Formula  Space group  Functional  Remark  Maximum zone-center phonon frequency (no LO-TO splitting) [1/cm]
Ca$_2$CrP$_3$  P$\bar{1}$, No. 2  DFT-PBEsol  without LO-TO splitting  458